DFT results

Ca5PdAu4 (P4/mmm), (110) surface, 10.0 Å thick by vdW-DF3-opt1 -> DOS near E_F (about ±0.2 eV) 0.614 states/eV per atom
La2Cu2O5 (Pbam), substitutional W impurity at the La site, on 1 of 8 sublattice sites by HSE (remark: doubtful: the run may have ended in a false, metastable or unconverged electronic or spin state) -> DOS near E_F (about ±0.4 eV) 0.128 states/eV per atom
Cs2Rb2Cd4SbAs3 (I4mm) by r²SCAN -> density 5.283 g/cm^3, ⟨d_NN⟩ 3.094 Å, lattice parameter along the a axis 6.689 Å, cell parameter along the c axis 17.33 Å, mean Sb–neighbor distance (4 nearest neighbors) 2.945 Å, mean As–neighbor distance (4 nearest neighbors) 2.832 Å
HfZrBi (I4mm), (110) surface, 5.3 Å film by HISS -> calculated band gap 0.00 eV
SrH4O2I2 (C2/m), neutral O self-interstitial, 27-atom supercell, elemental reference states by SCAN (remark: doubtful: it includes the strain energy of another functional's geometry) -> ΔE_f 0.32 eV
ZrNbTa2SiGe (Imm2) by AM05 (remark: doubtful: it includes the strain energy of another functional's geometry) -> formation energy per atom -0.58 eV/atom
CaTl3 (Pm-3m), (111) surface, 11.0 Å thick by DFT-LDA (remark: doubtful) -> DOS near E_F (about ±0.2 eV) 0.762 states/eV per atom
La2NiGaSi2 (Imm2), (100) surface, 8.3 Å thick by GGA-PBEsol -> calculated band gap 0.00 eV
TaMoNiAl (F-43m), (110) surface, 6.5 Å film by HSE (remark: doubtful: it includes the strain energy of another functional's geometry) -> E_surf 2.45 J/m²
NbCuTe2 (P2_1/m), (001) surface, 6.9 Å thick by MS-B86bl -> vacuum work function 4.07 eV
ordered Hf0.2Ti0.8N (Immm), (010) surface, 8.6 Å thick by r²SCAN -> ⟨d_NN⟩ 2.080 Å, height difference between the highest and lowest nuclei in the film 6.625 Å, shortest interatomic distance 1.991 Å
In4GaAlN3As3 (Cm) by GGA-PBEsol -> volume 19.4 Å3/atom
ordered In0.8Al0.2As (I-4) by r²SCAN -> lattice parameter along the a axis 9.506 Å, cell parameter along the c axis 6.018 Å
Hf2Ni3CuAl2 (P3m1) by r²SCAN+rVV10 -> DOS near E_F (about ±0.4 eV) 0.463 states/eV per atom
In3Ga2AsSb4 (Imm2) by HSE -> calculated lowest direct bandgap 0.240 eV
TiW2NbO8 (Cmm2), (100) surface, 10.1 Å thick by r²SCAN+SOC (remark: doubtful: it includes the strain energy of another functional's geometry) -> E_surf 1.24 J/m²